DFT results

At the PBEsol on r²SCAN+rVV10 geometries level, a free-standing (211) film of 5 cation layers cut from antipolar orthorhombic (Pbca) HfO2 (indexed on a 10.0 × 5.2 × 5.0 Å cell, with 4 H2O taken up on each face per 89 Å² cell) (remark: not checked against measurements) shows an E_rel w.r.t. monoclinic P21/c bulk and H₂O(g) at 0 K of 127.3 meV per cation and an E_rel of the parent crystal (reference: bulk monoclinic P21/c) of 42.3 meV per cation.
At the r²SCAN ΔSCF on r²SCAN+rVV10 geometries level, a Si atom (in C3H9Si; bonded to 3 C, and to O of the surface) of the adsorbed product of the step O-H* + SiMe3(NMe2) → O-SiMe3* + HNMe2 on amorphous InGaZnO₄ with a surface OH density of 6.9 nm⁻² (surface concentration Γ = 0.86 nm⁻²) (remark: not checked against measurements; one small patch, and a learned potential made the glass; the surface is metastable, as it has a lower form; the product may have lower forms) shows a Si 2p3/2 core-level shift relative to Si bonded to N and 3 C in gas-phase SiMe3(NMe2) of -0.67 eV, an initial-state part of the Si 2p3/2 shift (relative to Si bonded to N and 3 C in gaseous SiMe3(NMe2)) of 0.13 eV and a final-state (screening) part of the Si 2p3/2 shift (relative to Si bonded to N and 3 C in gaseous SiMe3(NMe2)) of -0.80 eV.
According to PBEsol + Landauer transport, the hcp Ru(0001) / C49 ZrSi2(001) junction (stack order bottom → top, 17:4 coincidence-lattice match, strained by at most 1.9%, twist angle 11° between consecutive crystals' close-packed rows) (remark: the same calculation in r2SCAN missed its lab check on sharp joins of pure metals; an idealized interface; may not be converged) has a resistance-area product of 3.60 fΩ m², a mean electron reflectance for upward incidence from the lower Ru of 88.6 %, an average electron reflection probability on incidence from the upper ZrSi₂ of 49.0 % and an area-normalized Landauer conductance of 0.1909 ×10¹⁵ S/m².
According to rev-vdW-DF2, CCHCHCHC adsorbed on the Al/Sc-terminated Al₃Sc(111) surface has a closest C(ads)–Al(surf) contact of 2.02 angstrom, a closest C(ads)–Sc(surf) contact of 2.17 angstrom, a longest C–C bond in the adsorbed species of 1.41 angstrom and a max. C-H bond length (adsorbate) of 1.10 angstrom.
At the r2SCAN level, LiRhGa2 in Fm-3m (remark: not checked against measurements) shows a Li s-state weight in the summed PDOS at EF of 1 %, a PDOS_Li-p(EF)/ΣPDOS(EF) of 1 %, a Rh s-state weight in the summed PDOS at EF of 2 %, a PDOS_Rh-p(EF)/ΣPDOS(EF) of 2 %, a Rh d contribution to the projected density of states at the Fermi level of 38 % and a Ga s-state weight in the summed PDOS at EF of 7 %.
At the transition-state theory on HSE06-D3(BJ)//r²SCAN+rVV10 level, the reaction O-H* + Ru(PhEt)(Et-chd) → O-Ru(PhEt)(Et-chd·H)* (Ru(PhEt)(Et-chd) = (1-ethyl-1,4-cyclohexadiene)(ethylbenzene)ruthenium) at a full inhibitor layer of (dimethylamino)trimethylsilane (bound by SiMe3(NMe2) + H* → SiC3H9* + C2H7N; 2.8 per nm²), less one molecule per cell, on OH-terminated amorphous SiO₂ (4.1 OH nm⁻²) (1.45 nm² supercell, gas pressure 10 Pa) (remark: not checked against measurements; an unconfirmed saddle; one patch of a glass that a learned potential made; the slab has a lower form; with estimated vibrations) shows an activation energy of the reaction from the adsorbed state, from the local Arrhenius slope at 250 °C of 1.20 eV, a log10 of the rate constant from the adsorbed state in s⁻¹ at 250 °C of 1.5, a common logarithm of the rate coefficient for the reverse process (per second) at 250 °C of 11.9 and a log10(r_fwd / s⁻¹) per site at 250 °C, reverse reaction neglected of -5.6.
At the RPBE//rev-vdW-DF2 level, Ru(cyclo[CCHCHCHCHCH])(chd) adsorbed on Ru(0001) precovered with 2.5 CN per nm² (1.59 nm² cell, chd: 1,3-cyclohexadiene) (remark: the same calculation in rev-vdW-DF2 missed its lab check on clean surfaces) shows a formation energy with Ru(s), CH₄(g) and H₂(g) as reference states of 13.93 eV and a coverage-induced change in adsorption energy from the clean surface (positive if weaker) of -0.33 eV.
According to CCSD(T)//ωB97X-D3(BJ), the formation of the Co(CO)₂⁺/NO⁻ ion pair in electron collisions with free Co(CO)₂(NO) molecules (remark: not checked against measurements; some of this molecule's thresholds have a large triples correction) has a thermochemical threshold Eth(0 K) of 8.89 eV.